Calculated properties

compound  symmetry  functional  result
Ca$_6$Al$_2$N  I4/mmm  r²SCAN  states at the Fermi level per eV per atom of its element (Ca 3d) 0.45; states at the Fermi level per eV per atom of its element (Al 3p) 1.53; states at the Fermi level per eV per atom of its element (N 2p) 0.020
V$_4$Ru$_5$Ga  P4/mmm  r²SCAN  states at the Fermi level per eV per atom of its element (V 3d) 1.33; states at the Fermi level per eV per atom of its element (Ru 4d) 0.48; states at the Fermi level per eV per atom of its element (Ga 4s) 0.011; states at the Fermi level per eV per atom of its element (Ga 4p) 0.062
AgGaAl  C2/m  r²SCAN  states at the Fermi level per eV per atom of its element (Ag 4d) 0.057; states at the Fermi level per eV per atom of its element (Ga 4s) 0.10; states at the Fermi level per eV per atom of its element (Ga 4p) 0.24; states at the Fermi level per eV per atom of its element (Al 3p) 0.24
Zr$_4$SnC$_2$P  P$\bar{6}$m2  r²SCAN  states at the Fermi level per eV per atom of its element (Zr 4d) 0.45; states at the Fermi level per eV per atom of its element (Sn 5s) 0.009; states at the Fermi level per eV per atom of its element (Sn 5p) 0.087; states at the Fermi level per eV per atom of its element (C 2p) 0.032; states at the Fermi level per eV per atom of its element (P 3p) 0.054
LaMg$_6$Sn$_2$  P4/mmm  r²SCAN  states at the Fermi level per eV per atom of its element (La 5d) 0.64; states at the Fermi level per eV per atom of its element (La 4f) 0.12; states at the Fermi level per eV per atom of its element (Sn 5s) 0.046; states at the Fermi level per eV per atom of its element (Sn 5p) 0.28
ScPd$_5$P  P4/mmm  r²SCAN  states at the Fermi level per eV per atom of its element (Sc 3d) 0.12; states at the Fermi level per eV per atom of its element (Pd 4d) 0.16; states at the Fermi level per eV per atom of its element (P 3p) 0.40
YMnIrGe$_2$  I$\bar{4}$m2  r²SCAN  states at the Fermi level per eV per atom of its element (Y 4d) 0.45; states at the Fermi level per eV per atom of its element (Mn 3d) 0.33; states at the Fermi level per eV per atom of its element (Ir 5d) 0.40; states at the Fermi level per eV per atom of its element (Ge 4s) 0.014; states at the Fermi level per eV per atom of its element (Ge 4p) 0.16
Sr$_4$AgAu  P4/mmm  r²SCAN  states at the Fermi level per eV per atom of its element (Sr 4d) 0.89; states at the Fermi level per eV per atom of its element (Ag 4d) 0.019; states at the Fermi level per eV per atom of its element (Au 5d) 0.025
Ti$_2$Rh$_5$Sn  Pbam  r²SCAN  states at the Fermi level per eV per atom of its element (Ti 3d) 0.20; states at the Fermi level per eV per atom of its element (Rh 4d) 0.46; states at the Fermi level per eV per atom of its element (Sn 5s) 0.015; states at the Fermi level per eV per atom of its element (Sn 5p) 0.11
La$_2$Ru  Pnma  r²SCAN  states at the Fermi level per eV per atom of its element (La 5d) 0.56; states at the Fermi level per eV per atom of its element (La 4f) 0.042; states at the Fermi level per eV per atom of its element (Ru 4d) 0.27
Sc$_{14}$HfIn  P4/mmm  r²SCAN  states at the Fermi level per eV per atom of its element (Sc 3d) 1.14; states at the Fermi level per eV per atom of its element (Hf 5d) 1.08; states at the Fermi level per eV per atom of its element (In 5s) 0.011; states at the Fermi level per eV per atom of its element (In 5p) 0.22
Ba$_2$Pd$_6$GaSn  C2/m  r²SCAN  states at the Fermi level per eV per atom of its element (Ba 5d) 0.21; states at the Fermi level per eV per atom of its element (Pd 4d) 0.18; states at the Fermi level per eV per atom of its element (Ga 4s) 0.039; states at the Fermi level per eV per atom of its element (Ga 4p) 0.45; states at the Fermi level per eV per atom of its element (Sn 5s) 0.037; states at the Fermi level per eV per atom of its element (Sn 5p) 0.68
GdAgTl  P$\bar{6}$m2  r²SCAN  states at the Fermi level per eV per atom of its element (Gd 5d) 0.93; states at the Fermi level per eV per atom of its element (Gd 4f) 0.039; states at the Fermi level per eV per atom of its element (Ag 4d) 0.052; states at the Fermi level per eV per atom of its element (Tl 6s) 0.018; states at the Fermi level per eV per atom of its element (Tl 6p) 0.44
NbCoB  Pnma  r²SCAN  states at the Fermi level per eV per atom of its element (Nb 4d) 0.68; states at the Fermi level per eV per atom of its element (Co 3d) 1.05; states at the Fermi level per eV per atom of its element (B 2p) 0.20
Fe3Co4Ir  P4/mmm  r²SCAN  states at the Fermi level per eV per atom of its element (Fe 3d) 0.55; states at the Fermi level per eV per atom of its element (Co 3d) 0.51; states at the Fermi level per eV per atom of its element (Ir 5d) 0.89
V$_4$CrAl  P2/m  r²SCAN  states at the Fermi level per eV per atom of its element (V 3d) 0.86; states at the Fermi level per eV per atom of its element (Cr 3d) 0.49; states at the Fermi level per eV per atom of its element (Al 3p) 0.20
Y$_2$ZrAlN  P4/mmm  r²SCAN  states at the Fermi level per eV per atom of its element (Y 4d) 0.63; states at the Fermi level per eV per atom of its element (Zr 4d) 1.14; states at the Fermi level per eV per atom of its element (Al 3p) 0.058; states at the Fermi level per eV per atom of its element (N 2p) 0.056
HfZr2AgN  P4/mmm, no. 123  r²SCAN  states at the Fermi level per eV per atom of its element (Hf 5d) 0.63; states at the Fermi level per eV per atom of its element (Zr 4d) 0.70; states at the Fermi level per eV per atom of its element (Ag 4d) 0.10; states at the Fermi level per eV per atom of its element (N 2p) 0.045
Sc$_7$Si$_2$Te$_2$  Imm2  r²SCAN  states at the Fermi level per eV per atom of its element (Sc 3d) 0.77; states at the Fermi level per eV per atom of its element (Si 3p) 0.11; states at the Fermi level per eV per atom of its element (Te 5s) 0.006; states at the Fermi level per eV per atom of its element (Te 5p) 0.062
Y10RhAl3  P63/mmc  r²SCAN  states at the Fermi level per eV per atom of its element (Y 4d) 0.93; states at the Fermi level per eV per atom of its element (Rh 4d) 0.14; states at the Fermi level per eV per atom of its element (Al 3p) 0.47
La$_5$CS$_4$  I4/m  r²SCAN  states at the Fermi level per eV per atom of its element (La 5d) 0.61; states at the Fermi level per eV per atom of its element (La 4f) 0.12; states at the Fermi level per eV per atom of its element (C 2p) 0.12; states at the Fermi level per eV per atom of its element (S 3p) 0.052
TiVGa  P4/nmm  r²SCAN  states at the Fermi level per eV per atom of its element (Ti 3d) 0.60; states at the Fermi level per eV per atom of its element (V 3d) 1.15; states at the Fermi level per eV per atom of its element (Ga 4s) 0.010; states at the Fermi level per eV per atom of its element (Ga 4p) 0.13
Mg2NiPd9  P4/mmm  r²SCAN  states at the Fermi level per eV per atom of its element (Ni 3d) 1.51; states at the Fermi level per eV per atom of its element (Pd 4d) 0.98
La$_5$CoGa  C2/c  r²SCAN  states at the Fermi level per eV per atom of its element (La 5d) 0.77; states at the Fermi level per eV per atom of its element (La 4f) 0.094; states at the Fermi level per eV per atom of its element (Co 3d) 0.41; states at the Fermi level per eV per atom of its element (Ga 4s) 0.020; states at the Fermi level per eV per atom of its element (Ga 4p) 0.40
Hf$_2$V$_3$Ru  P6$_3$/mmc  r²SCAN  states at the Fermi level per eV per atom of its element (Hf 5d) 0.34; states at the Fermi level per eV per atom of its element (V 3d) 0.77; states at the Fermi level per eV per atom of its element (Ru 4d) 0.14
Zr$_3$Ir$_2$CuAl$_3$  P$\bar{6}$2m  r²SCAN  states at the Fermi level per eV per atom of its element (Zr 4d) 0.43; states at the Fermi level per eV per atom of its element (Ir 5d) 0.40; states at the Fermi level per eV per atom of its element (Cu 3d) 0.053; states at the Fermi level per eV per atom of its element (Al 3p) 0.19
Cs2LiPuAt6  Fm-3m  r²SCAN+rVV10  states at the Fermi level per eV per atom of its element (Pu 6d) 0.014; states at the Fermi level per eV per atom of its element (Pu 5f) 9.20; states at the Fermi level per eV per atom of its element (At 6p) 0.15
Cu3Sc4Te8  Imm2  r²SCAN+rVV10  states at the Fermi level per eV per atom of its element (Cu 3d) 0.20; states at the Fermi level per eV per atom of its element (Sc 3d) 0.11; states at the Fermi level per eV per atom of its element (Te 5s) 0.003; states at the Fermi level per eV per atom of its element (Te 5p) 0.30
NaAg$_2$TcBr$_8$  P2/m  r²SCAN+rVV10  states at the Fermi level per eV per atom of its element (Ag 4d) 0.44; states at the Fermi level per eV per atom of its element (Tc 4d) 0.089; states at the Fermi level per eV per atom of its element (Br 4p) 0.26
CaAu8In3  R3m  r²SCAN  states at the Fermi level per eV per atom of its element (Ca 3d) 0.38; states at the Fermi level per eV per atom of its element (Au 5d) 0.16; states at the Fermi level per eV per atom of its element (In 5s) 0.13; states at the Fermi level per eV per atom of its element (In 5p) 0.87
W$_2$Mo$_9$  C2/m  r²SCAN  states at the Fermi level per eV per atom of its element (W 5d) 0.38; states at the Fermi level per eV per atom of its element (Mo 4d) 0.47
pentacopper silicide  Amm2  r²SCAN  states at the Fermi level per eV per atom of its element (Cu 3d) 0.086; states at the Fermi level per eV per atom of its element (Si 3p) 0.29